DFT results

PtGe₂ in P6/mmm, no. 191 by PET-OMAD-S (machine-learned potential) → relative energy E_rel (reference: Pnnm structure) 593.1 meV per atom
P₂TeO₈ in Pnnm, no. 58, started as P21/c by LDA (remark: doubtful: it includes the strain energy of another functional's geometry) → relative energy E_rel (reference: Pnnm structure) -0.07 meV per atom
CoTe2 in P63/mmc by LAK (remark: doubtful: it includes the strain energy of another functional's geometry) → relative energy E_rel (reference: Pnnm structure) 97.32 meV per atom
InS in Pnnm, no. 58, started as P21/c by SCAN → relative energy E_rel (reference: Pnnm structure) -0.04 meV per atom